formula; case; method; remark; result
wurtzite GaN with Y on 4.17% of the cation sites; stress-free, one quasi-random Ga46Y2N48 cell, uniform polarization reversal through the layered hexagonal structure; r²SCAN+rVV10; not checked against measurements; "ferroelectric switching energy barrier 454.6 meV per formula unit; energy of the polarization-reversed state with respect to the starting state, for a fixed dopant arrangement 0.0 meV per formula unit"
Pca2₁ ZrO2 with 6.25% Gd on cation sites, compensated by vacancies on 1.56% of O sites; biaxially strained (-1%) (111) film, single Zr30Gd2O63 SQS, coherent polarization reversal through the tetragonal structure; r²SCAN+rVV10; not checked against measurements; "ferroelectric switching energy barrier 31.2 meV per formula unit; energy of the polarization-reversed state with respect to the starting state, for a fixed dopant arrangement 18.8 meV per formula unit; spontaneous polarisation along c, taken as half the switched charge 49.1 μC cm⁻²; spontaneous polarization along the film normal 28.9 μC cm⁻²"